DFT results

| Compound | Symmetry | System | Functional | Result |
|---|---|---|---|---|
| Ni1 Pt1 Si2 | No. 26 | under biaxial strain of +2.4% in the (010) plane | PBE | longest Ni–X distance (X = first-shell neighbor) 2.860 Å; strain perpendicular to the (010) plane -2.381 % |
| Ni1 Sb1 Te4 | No. 10 | +1.6% [100] uniaxial strain | PBE+D3(BJ) | longest Ni–X distance (X = first-shell neighbor) 2.654 Å |
| Co1 Mn1 Ni1 Pt1 | No. 25 | under biaxial strain of -0.5% in the (100) plane | PBEsol | longest Ni–X distance (X = first-shell neighbor) 2.650 Å; strain perpendicular to the (100) plane 0.319 % |
| Ni1 Si2 Zr1 | No. 31 | +1.5% [001] uniaxial strain | PBE | longest Ni–X distance (X = first-shell neighbor) 2.723 Å; average lateral strain -0.414 % |
| MnP-type nickel germanide | - | under biaxial strain of -1% in the (001) plane | PBE | longest Ni–X distance (X = first-shell neighbor) 2.840 Å; strain perpendicular to the (001) plane 1.009 % |
| Pt2Mo-type VNi2 | Immm | -0.75% biaxial strain in the (010) plane | PBEsol | longest Ni–X distance (X = first-shell neighbor) 2.508 Å; strain perpendicular to the (010) plane 0.996 % |
| RuCo5Ni | Cm | +2.4% uniaxial strain along [010] | PBE | longest Ni–X distance (X = first-shell neighbor) 2.589 Å; average lateral strain -0.730 % |
| Co1 Ni1 Pt2 | No. 47 | - | PBEsol | longest Ni–X distance (X = first-shell neighbor) 2.669 Å |